DFT results

- NbTaO5 (Cm, No. 8): MACE-MPA-0 (machine-learned potential) energy relative to the composition-weighted average of Ta2O5 and Nb2O5 in their C2/m forms -3.244 meV atom⁻¹